Compound  System  Functional  Remark  Vacuum level offset ΔE_vac (positive polar face minus negative polar face) [eV]
a free-standing (101) film of 6 cation layers cut from polar orthorhombic (Pca21) HfO2  polar axis c, bare  r²SCAN on r²SCAN+rVV10 geometries  not checked against measurements; it may have no barrier to the lower form; only metastable  -2.09